formula, system, functional, remark, result
CH3CH* ⟶ CH3C* + H* at the Si-terminated (011) facet of IrSi (lattice constants b < a < c), -, optB88-vdW//rev-vdW-DF2, not checked against measurements, reaction energy for separately adsorbed reactants and products 0.52 eV
TaF5_ads → TaF4_ads + F_ads on aluminum-terminated Al3Ta(110), -, RPBE//rev-vdW-DF2, this method puts whole depositions too far uphill, reaction energy for separately adsorbed reactants and products -0.25 eV
pristine Cu(111), "reaction SiH(NMe2)3 → SiH(NMe2)2* + NMe2* (SiH(NMe2)3 = tris(dimethylamino)silane), 0.88 nm² supercell", rev-vdW-DF2//r2SCAN+rVV10, not checked against measurements, adsorbed-product state energy with respect to the isolated reactants -0.41 eV
a-HfO2 with a surface OH coverage of 6.7 per nm², "reaction Hf(NMe2)4 → HfC8H24N4(H)* (in which the surface's O-H bond parts, with what it took from the surface in brackets; Hf(NMe2)4 = tetrakis(dimethylamido)hafnium) at a full inhibitor layer of aniline (bound by aniline + OH* → C6H6N* + H2O; 4.2 per nm²), less one molecule per cell,, 1.19 nm² supercell", HSE06-D3(BJ)//r2SCAN+rVV10, not checked against measurements; one patch of a glass that a learned potential made, adsorbed-product state energy with respect to the isolated reactants -1.24 eV
pristine Mo(110), "reaction MoOF4 → MoOF3* + F* at a full inhibitor layer of butanethiol (bound by BuSH → C4H9S* + ½ H2; 5.9 per nm²), 1.54 nm² supercell", optB88-vdW//r2SCAN+rVV10, "not checked against measurements; the inhibitors move aside, over an unknown barrier", adsorbed-product state energy with respect to the isolated reactants -1.20 eV
NbF4_ads → NbF3_ads + F_ads on silicon-terminated NbSi2(10-12), -, r2SCAN+rVV10//rev-vdW-DF2, this method puts whole depositions too far uphill; the surface itself rearranges, reaction energy for separately adsorbed reactants and products -0.50 eV
bare Ru(0001) surface, "reaction F* + BF2* → BF3 (ligand's removal by a reducing agent's fragment; following BF3 → BF2* + F*; the grafted B is bonded to one Ru of the surface), 1.01 nm² surface cell", r2SCAN+rVV10, not checked against measurements, "net reaction energy to the desorbed, separated products -0.05 eV; ΔE_rxn (adsorbed products, before desorption) -0.42 eV; energy of desorption of the gaseous product 0.37 eV"
amorphous Si3N4 with 4.3 F and 4.3 NH per nm², "reaction F* + HfCl4 → Cl* + HfFCl3, 1.16 nm² cell", optB88-vdW//r2SCAN+rVV10, not checked against measurements; its edge-sharing tetrahedra may be unusually reactive; one patch of a glass that a learned potential made; the slab has a lower form, "adsorbed-product state energy with respect to the isolated reactants -0.64 eV; reaction energy including product desorption, relative to the separated reactants 0.29 eV; energy required to desorb the gaseous product 0.94 eV"